{"compound": "NaSe2Ta", "space_group": "#187", "method": "HSE06 hybrid DFT", "theoretical band gap [eV]": 0.8}
{"compound": "NiPt3", "space_group": "#221", "system": "on the lattice of TaPt3", "method": "r²SCAN-L", "theoretical band gap [eV]": 0.0}